Simulation summary

DFT-r2SCAN gives Ac4AsS3 (C2/m, monoclinic) an average volume per atom of 29.6 Å3/atom.